First-principles data

fluorite calcium fluoride, substitutional niobium on the calcium site
functional: DD-RSH-CAM
remark: less sure for a partly filled d or f shell; the host's gap may be too wide
transition level above valence band (+3/+2): 5.89 eV
transition level below conduction band (+3/+2): 7.45 eV
transition level above valence band (+2/+1): 7.36 eV
transition level below conduction band (+2/+1): 5.98 eV
transition level above valence band (+1/0): 10.99 eV
transition level below conduction band (+1/0): 2.36 eV